{"formula": "CaTi(BO3)2", "sg": "R-3", "xc": "DFT (r2SCAN)", "ω_max [cm-1]": 1398, "highest zone-centre LO frequency [cm-1]": 1398, "average phonon wavenumber [cm-1]": 529, "Debye temperature θ_D from the average phonon frequency [K]": 1015, "width of the widest forbidden frequency range between phonon bands [cm-1]": 221, "zero-point energy [meV/atom]": 98.4}
{"formula": "SrNbF7", "sg": "P21/m", "xc": "DFT (r2SCAN)", "RMS atomic displacement (Sr, a axis, 298 K) [angstrom]": 0.102, "root-mean-square displacement of strontium atoms along b at 298 K [angstrom]": 0.095, "u_rms of Sr along c at 298 K [angstrom]": 0.088, "RMS atomic displacement (Nb, a axis, 298 K) [angstrom]": 0.080, "root-mean-square displacement of niobium atoms along b at 298 K [angstrom]": 0.084, "u_rms of Nb along c at 298 K [angstrom]": 0.079}
{"formula": "Bi2SrO6", "sg": "P63/mcm, No. 193", "case": "evaluated at temperature T = 600 K", "xc": "DFT (r2SCAN)", "50% thermal conductivity accumulation frequency at 100 nm grain size [cm-1]": 60, "90% thermal conductivity accumulation frequency at 100 nm grain size [cm-1]": 235}
{"formula": "BaCsPS4", "sg": "Pnma, No. 62", "xc": "r2SCAN+rVV10", "first-neighbor distance r(P–S) [angstrom]": 2.04, "first-neighbor distance r(Ba–S) [angstrom]": 3.15, "first-neighbor distance r(Cs–S) [angstrom]": 3.50}